Computed values

| Crystal | Space group | Case | Theory | Remark | Result |
|---|---|---|---|---|---|
| GaBr₂I | P1̄ | at 2 gigapascals | HSE06+D3 | - | a-axis lattice constant 6.671 Å; b-axis lattice constant 6.735 Å; unit-cell edge length c 7.447 Å; ρ_calc 4.676 g cm⁻³; mean nearest-neighbour distance 2.357 Å; d_min(Ga–first shell) 2.269 Å |
| LaNbSi3 | P63/mmc | - | r2SCAN | - | V/N 19.6 A^3/atom |
| AlBP₂ | Pmn2₁ | uniaxial strain ε = +0.8% along [001] | TASK | - | calculated bandgap energy 1.24 eV |
| SrGeTe₂ | R3̄m | - | LDA | - | electron band mass 0.18 m0 |
| Ga3AlPBi3 | Amm2 | - | PBEsol | - | formation enthalpy 0.04 eV/atom |
| CaZn₂AlSi | Imm2 | - | PBEsol | - | lowest optical phonon frequency at Γ (imaginary shown as negative) 111.0 cm-1; λ_ep 0.213; electron mean free path at room temperature 19.37 nm |
| NaKO | R3m | - | PBEsol | - | V/N 18.9 A^3/atom |
| In₂AlGaSe₄ | P1 | - | r2SCAN+D4 | doubtful | electron band mass 0.28 m0 |